| formula | symmetry | case | method | remark | result |
|---|---|---|---|---|---|
| layered perovskite strontium orthotitanate | - | Ti-site Co (Co_Ti), 1 in every 5 substituted | DFT-r2SCAN | - | a-axis length 3.864 Å; cell length c 12.58 Å; average distance from the impurity site to the 6 nearest atoms 1.900 Å; relative change in mean atomic volume -1.772 % |
| Si2Te2I | P-1, no. 2 | 2D form, layer count 1 | DFT (LDA) | - | ionisation energy 5.1 eV |
| GaAlIn2S3Se | - | 2D form | PBEsol+D3 | doubtful | directionally averaged hole effective mass (harmonic mean) 3.556 mₑ |
| Pd2Ni | Immm | (110) surface, 10.8 Å film | WC | - | electronic density of states near the Fermi level (within about 0.2 eV) 1.643 states/eV per atom; DOS spin polarization near EF -79.94 %; maximum atom-resolved spin moment 0.977 Bohr magnetons |
| Ga2SSeTe | Cm, no. 8 | S-site P (P_S), 1 in every 6 substituted | DFT-r2SCAN | - | a-axis length 12.89 Å; b-axis lattice constant 3.878 Å; cell length c 5.831 Å; average distance from the impurity site to the 3 nearest atoms 2.325 Å; relative change in mean atomic volume -0.432 % |
| Sc5PdNi4 | P4/mmm | (110) surface, 8.9 Å film | AM05 | - | workfunction 2.8 eV |
| Al2Ti | I4_1/amd, no. 141 | Ti-site Li (Li_Ti), 1 in every 8 substituted | DFT-r2SCAN | - | substitution energy E_sub 1.3 eV |
| CoNi2 | P-3m1 | - | DFT-r2SCAN | - | net spin moment 1.1 μB/atom |
| Rh3Zr2Hf | - | film with its surfaces parallel to the (001) planes, thickness: approx. 15 Å, indexing: ordered cell, substitution: Co for outermost Rh | OFR2 | - | electronic density of states near the Fermi level (within about 0.2 eV) 0.575 states/eV per atom |
| Hg4CdSeSTe3 | Pm, no. 6 | - | DFT-r2SCAN | - | density 7.232 g/cm3; avg. NN distance rNN 2.718 Å; a-axis length 7.792 Å; b-axis lattice constant 4.516 Å; cell length c 18.56 Å; conventional-cell β 97.89 degrees |
| RhSrO6I | P312, no. 149 | (11-20) facet, slab thickness = 10.4 Å | r²SCAN+rVV10 | - | calculated energy band gap 1.1 eV |
| Fe4Pd4Ni5 | - | (100) film, about 9 Å thick (on the ordered crystal's own axes), with Co for the outermost Fe | DFT-PBEsol | - | net spin moment 1.2 μB/atom |